Simulation summary

TlSr2NbO6 in #14, at T = 300 K; DFT-r2SCAN; cubic force at classical thermal amplitudes (% of harmonic) 16; percentage contribution of four-phonon processes to the scattering of heat-carrying phonons 9; percentage contribution of tunneling to thermal conductivity 19
SrCoAs2O7 in #14, at T = 300 K; r2SCAN+U; cubic force at classical thermal amplitudes (% of harmonic) 16; percentage contribution of four-phonon processes to the scattering of heat-carrying phonons 7; percentage contribution of tunneling to thermal conductivity 16
SrTiIrO6 in #149, at T = 300 K; DFT-r2SCAN; cubic force at classical thermal amplitudes (% of harmonic) 16; percentage contribution of four-phonon processes to the scattering of heat-carrying phonons 11; percentage contribution of tunneling to thermal conductivity 7
Na2Tm2B2TeO10 in #14, at T = 300 K; DFT-r2SCAN; cubic force at classical thermal amplitudes (% of harmonic) 14; percentage contribution of four-phonon processes to the scattering of heat-carrying phonons 9; percentage contribution of tunneling to thermal conductivity 10
Ba2AgTaO6 in #225, at T = 600 K; DFT-r2SCAN; cubic force at classical thermal amplitudes (% of harmonic) 27; percentage contribution of four-phonon processes to the scattering of heat-carrying phonons 23; percentage contribution of tunneling to thermal conductivity 19
Sr6YCr(BO3)6 in #148, at T = 600 K; r2SCAN+U; cubic force at classical thermal amplitudes (% of harmonic) 19; percentage contribution of four-phonon processes to the scattering of heat-carrying phonons 14; percentage contribution of tunneling to thermal conductivity 38
H-type La2Si2O7, at T = 600 K; DFT-r2SCAN; cubic force at classical thermal amplitudes (% of harmonic) 19; percentage contribution of four-phonon processes to the scattering of heat-carrying phonons 14; percentage contribution of tunneling to thermal conductivity 43
TiGeSi in #15, at T = 600 K; DFT-r2SCAN; cubic force at classical thermal amplitudes (% of harmonic) 21; percentage contribution of four-phonon processes to the scattering of heat-carrying phonons 11; percentage contribution of tunneling to thermal conductivity 3
AgCuFeF6 in C2/c, at 300 K; r2SCAN+U; cubic force at classical thermal amplitudes (% of harmonic) 23; percentage contribution of four-phonon processes to the scattering of heat-carrying phonons 18; percentage contribution of tunneling to thermal conductivity 34
Ba2Cu2Cd2S5 in #12, at T = 300 K; DFT-r2SCAN; cubic force at classical thermal amplitudes (% of harmonic) 25; percentage contribution of four-phonon processes to the scattering of heat-carrying phonons 15; percentage contribution of tunneling to thermal conductivity 9
NiTi2O5 in #15, at T = 600 K; r2SCAN+U; cubic force at classical thermal amplitudes (% of harmonic) 21; percentage contribution of four-phonon processes to the scattering of heat-carrying phonons 9; percentage contribution of tunneling to thermal conductivity 22
HfMoO4 in C2/m, at 300 K; r2SCAN+U; cubic force at classical thermal amplitudes (% of harmonic) 14; percentage contribution of four-phonon processes to the scattering of heat-carrying phonons 4; percentage contribution of tunneling to thermal conductivity 1
Lu15ScO24 in #5, at T = 600 K; DFT-r2SCAN; cubic force at classical thermal amplitudes (% of harmonic) 20; percentage contribution of four-phonon processes to the scattering of heat-carrying phonons 5; percentage contribution of tunneling to thermal conductivity 14
BaNiC2 in #38, at T = 600 K; DFT-r2SCAN; cubic force at classical thermal amplitudes (% of harmonic) 26; percentage contribution of four-phonon processes to the scattering of heat-carrying phonons 12; percentage contribution of tunneling to thermal conductivity 2
MgInGaF6 in #149, at T = 300 K; DFT-r2SCAN; cubic force at classical thermal amplitudes (% of harmonic) 20; percentage contribution of four-phonon processes to the scattering of heat-carrying phonons 31; percentage contribution of tunneling to thermal conductivity 27
Ca2ScVO6 in P21/c, at 300 K; DFT-r2SCAN; cubic force at classical thermal amplitudes (% of harmonic) 15; percentage contribution of four-phonon processes to the scattering of heat-carrying phonons 14; percentage contribution of tunneling to thermal conductivity 34
Ba2CaFeO6 in #225, at T = 300 K; r2SCAN+U; cubic force at classical thermal amplitudes (% of harmonic) 19; percentage contribution of four-phonon processes to the scattering of heat-carrying phonons 10; percentage contribution of tunneling to thermal conductivity 5
Sr3FeRhO6 in #167, at T = 300 K; r2SCAN+U; cubic force at classical thermal amplitudes (% of harmonic) 15; percentage contribution of four-phonon processes to the scattering of heat-carrying phonons 5; percentage contribution of tunneling to thermal conductivity 10
CrVO4-III, at T = 300 K; r2SCAN+U; cubic force at classical thermal amplitudes (% of harmonic) 14; percentage contribution of four-phonon processes to the scattering of heat-carrying phonons 3; percentage contribution of tunneling to thermal conductivity 1
cubic BaSnO3, at T = 300 K; DFT-r2SCAN; cubic force at classical thermal amplitudes (% of harmonic) 15; percentage contribution of four-phonon processes to the scattering of heat-carrying phonons 12; percentage contribution of tunneling to thermal conductivity 4
Sr2MnHfO6 in C2/m, at 600 K; r2SCAN+U; cubic force at classical thermal amplitudes (% of harmonic) 19; percentage contribution of four-phonon processes to the scattering of heat-carrying phonons 25; percentage contribution of tunneling to thermal conductivity 27
xenotime HoPO4, at T = 300 K; DFT-r2SCAN; cubic force at classical thermal amplitudes (% of harmonic) 13; percentage contribution of four-phonon processes to the scattering of heat-carrying phonons 5; percentage contribution of tunneling to thermal conductivity 2
MnNbVO6 in Cm, at 300 K; r2SCAN+U; cubic force at classical thermal amplitudes (% of harmonic) 15; percentage contribution of four-phonon processes to the scattering of heat-carrying phonons 11; percentage contribution of tunneling to thermal conductivity 22
MgB9N in #166, at T = 600 K; DFT-r2SCAN; cubic force at classical thermal amplitudes (% of harmonic) 16; percentage contribution of four-phonon processes to the scattering of heat-carrying phonons 10; percentage contribution of tunneling to thermal conductivity 17